Computed values

Task: estimate the LDA result for Heusler MnNi₂Sn [Fm-3m, cubic].
Answer: D(E) averaged from about 0.2 eV below to about 0.2 eV above EF 0.703 states/eV per atom, average Fermi velocity 4.035 10⁵ m/s, electron spin polarization in an energy window around EF -30.40 % and largest single-site spin moment (m_max) 3.195 μB

Task: estimate the GGA-PBE result for ZrCd2 [I4/mmm] (-1.5% biaxial strain in the (001) plane).
Answer: D(E) averaged from about 0.2 eV below to about 0.2 eV above EF 0.659 states/eV per atom, average Fermi velocity 5.380 10⁵ m/s and avg. in-plane stress (+ = tension) -1.389 GPa

Q: What does PBE+D3(BJ) give for NbS₄W [Cm, monoclinic] (applied [001]–[010] shear of +5.4%)?
A: The D(E) averaged from about 0.2 eV below to about 0.2 eV above EF is 0.461 states/eV per atom, the energy relative to the unstrained structure is 13.45 meV per atom and the shearing stress (τ) is 4.422 GPa.

Task: estimate the r²SCAN result for Pb3GeSn2 [P3m1] (at 6 GPa).
Answer: D(E) averaged from about 0.2 eV below to about 0.2 eV above EF 0.148 states/eV per atom

Task: estimate the GGA-PBE result for Ge₂Li₂MgSi [R3m, rhombohedral].
Answer: D(E) averaged from about 0.2 eV below to about 0.2 eV above EF 0.211 states/eV per atom

Task: estimate the revPBE result for a sheet of VZrSe4 (+3.6% biaxial strain in its plane).
Answer: D(E) averaged from about 0.2 eV below to about 0.2 eV above EF 0.684 states/eV per atom, electron spin polarization in an energy window around EF 87.04 %, largest single-site spin moment (m_max) 1.551 μB, energy relative to the unstrained structure 22.14 meV per atom and mean in-plane 2D stress (positive = tensile) 2.223 N/m

Task: estimate the r²SCAN result for As₃BIn₂ [P3m1, trigonal] (uniaxial strain ∥ [0001]: +1%).
Answer: D(E) averaged from about 0.2 eV below to about 0.2 eV above EF 0.049 states/eV per atom

Q: What does GGA-PBE give for As₂Ga₃Sb [P3m1, trigonal] (using the In₃As₂Sb cell parameters) (remark: doubtful)?
A: The D(E) averaged from about 0.2 eV below to about 0.2 eV above EF is 0.061 states/eV per atom.